DFT results

- In2SeS, sheet: HSE06@PBE (remark: doubtful) conduction band minimum below the vacuum level 4.4 eV
- Al₄PAs₃ [Cm]: GGA-PBE hole effective mass (harmonic mean over directions) 0.254 m_e, G_VRH 41.58 GPa, VRH-averaged elastic modulus E 104.4 GPa, Poisson's ratio ν_H in the Hill approximation 0.255, Vickers hardness predicted by an empirical model 6.279 GPa
- Ti4Si3Ge [P2/m], +2% biaxial strain in the (100) plane: r²SCAN near-Fermi-level density of states (DOS, window half-width ≈ 0.2 eV) 0.497 states/eV per atom, energy relative to the unstrained structure 8.450 meV per atom, average in-plane stress (tensile positive) 4.233 GPa
- SnCdCu₂O₄ [P3̄m1], ε_biax = -0.75% in the (0001) plane: GGA-PBEsol (remark: doubtful: the average over energy may be far from the value at the Fermi level itself, and can even change the other way) near-Fermi-level density of states (DOS, window half-width ≈ 0.2 eV) 0.428 states/eV per atom
- SnTiZr₂S₈ [C2/m], ε_biax = +2.4% in the (100) plane: DFT-LDA energy relative to the unstrained structure 5.271 meV per atom, average in-plane stress (tensile positive) 1.610 GPa
- Ti₂ZrN₃ [Fmmm]: GGA-PBEsol a-axis lattice constant 4.354 Å, cell length b 4.357 Å, unit-cell parameter c 13.01 Å, theoretical density 6.162 g/cc, avg. NN distance r_NN 2.086 Å
- BST50 (BaSrTi₂O₆) [Fm3̄m], ε_biax = +1% in the (001) plane: r²SCAN energy relative to the unstrained structure 2.541 meV per atom, average in-plane stress (tensile positive) 3.505 GPa
- SnC [P63mc]: DFT-LDA volume 16 Å³/atom
- ZrSiC₂ [P3m1], +1.6% biaxial strain in (0001), no Poisson relaxation: r2SCAN+D3(BJ)-ATM calculated band-gap energy 1.2 eV
- Cd₂SSe [Amm2]: r2SCAN+rVV10 theoretical density 5.992 g/cc, avg. NN distance r_NN 2.680 Å, a-axis lattice constant 3.872 Å, cell length b 3.806 Å, unit-cell parameter c 12.63 Å, ⟨d⟩ from the Cd site to its 5 NNs 2.734 Å
- TaSc₃O₇ [C222₁], ε_biax = +0.8% in the (010) plane: MACE-MPA-0+D3(BJ) (machine-learned potential) volume 12 Å³/atom
- Ru₃W [P6₃/mmc]: GGA-PBEsol near-Fermi-level density of states (DOS, window half-width ≈ 0.2 eV) 1.019 states/eV per atom
- PZT 50/50 (Pb₂ZrTiO₆) [P4mm], ε_biax = +1.2% in the (001) plane: r2SCAN+rVV10 wavenumber of the lowest-lying optical phonon at the Brillouin zone centre (negative if imaginary) -99.72 cm^-1
- BiMnS₃ [C2/m]: rev-vdW-DF2 theoretical density 5.525 g/cc, avg. NN distance r_NN 2.408 Å, a-axis lattice constant 6.411 Å, cell length b 10.92 Å, unit-cell parameter c 6.577 Å, angle between the a and c axes of the conventional cell 109.9 degrees
- Zn₃MgO₄ [P3m1], ε_biax = -2.4% in the (112̄0) plane: GGA-PBEsol relative change in the (112̄0) interplanar spacing 2.812 %
- Sc2InGaO6 [R3]: GGA-PBEsol volume 11 Å³/atom
- PtZrS₄, sheet, uniaxially strained in-plane by -1%, normal to a shortest lattice vector: GGA-PBEsol wavenumber of the lowest-lying optical phonon at the Brillouin zone centre (negative if imaginary) -128.8 cm^-1
- AlGa₂P₃ [P3m1]: GW (G0W0 from PBE) calculated minimum direct energy gap 2.675 eV
- InScAl2N4 [P3m1]: r²SCAN calculated minimum direct energy gap 1.996 eV
- Re₂Mo₂S₅Se₃ [Pm]: WC near-Fermi-level density of states (DOS, window half-width ≈ 0.4 eV) 0.420 states/eV per atom
- spinel Co₂ZnS₄: GGA-PBEsol CBM effective mass 0.62 m_e
- AlGaN₂ [Cm]: PET-MAD-S 1.6 (machine-learned potential) volume 11 Å³/atom
- titanium dioxide (TiO₂) [Fm3̄m], using the ZrO₂ cell parameters: revPBE CBM effective mass 0.97 m_e; vs experimental value: unstrained TiO2 (anatase, I41/amd): electron mass 1 m_e (smallest effective mass, slightly oxygen-deficient)
- ilmenite-type manganese metastannate, -0.75% [11̄00] uniaxial strain: PET-OMat-S (machine-learned potential) energy relative to the unstrained structure 0.422 meV per atom, uniaxial normal stress (compression negative) -1.378 GPa
- Sn₂GeSi [P4̄m2]: r2SCAN+rVV10 Debye temperature (elastic) 303.5 K
- YLuO₃ [P3m1]: SevenNet-0 (machine-learned potential) formation energy from the elements -3.6 eV/atom
- TiMgS₃ [Cm]: MACE-MPA-0 (machine-learned potential) wavenumber of the lowest-lying optical phonon at the Brillouin zone centre (negative if imaginary) -32.41 cm^-1
- Al [Fm-3m], +1% biaxial strain in the (001) plane: GGA-PBE near-Fermi-level density of states (DOS, window half-width ≈ 0.2 eV) 0.387 states/eV per atom, ⟨v_F⟩ 15.11 10⁵ m/s, average in-plane stress (tensile positive) 1.784 GPa
- GeSb₂STe₃, sheet, uniaxially strained in-plane by +3%, normal to a shortest lattice vector: r²SCAN (remark: doubtful) conduction band minimum below the vacuum level 4.7 eV
- sphalerite-type copper(I) fluoride: GGA-PBEsol (remark: doubtful) near-Fermi-level density of states (DOS, window half-width ≈ 0.2 eV) 0.700 states/eV per atom
- Bi₂SnSe₂Te₂ [R3m]: rev-vdW-DF2 volume 31 Å³/atom
- ZnTiWO6 [Cm], +1% uniaxial strain along [100]: PET-OMat-S+D3(BJ) (machine-learned potential) volume 12 Å³/atom